{"formula": "Ba2TiTaO6", "sg": "P4/mmm, #123", "case": "+2% (100) biaxial strain, out-of-plane dimension fixed", "xc": "DFT-PBE", "N(E) within ~0.2 eV of EF [states/eV per atom]": 0.264, "energy relative to the unstrained structure [meV/atom]": 11.89, "avg. in-plane stress (+ = tension) [GPa]": 6.832}
{"formula": "CoNiAl2", "sg": "P21, #4", "case": "-2% [100] uniaxial strain", "xc": "DFT-PBEsol", "N(E) within ~0.2 eV of EF [states/eV per atom]": 0.753, "energy relative to the unstrained structure [meV/atom]": 3.443, "uniaxial stress (tension positive) [GPa]": -4.775}
{"formula": "Sr2ZrRuO6", "sg": "I4/m, #87", "xc": "WC", "N(E) within ~0.2 eV of EF [states/eV per atom]": 0.258, "near-EF spin polarization [%]": -94.69, "maximum local spin moment [μ_B]": 1.227}
{"formula": "Co3Pd3In2Sn2", "sg": "Pmm2, #25", "case": "in the unit cell of Co3Pd3In2Bi2", "xc": "DFT-PBEsol", "N(E) within ~0.2 eV of EF [states/eV per atom]": 0.938, "near-EF spin polarization [%]": -40.97, "maximum local spin moment [μ_B]": 1.345}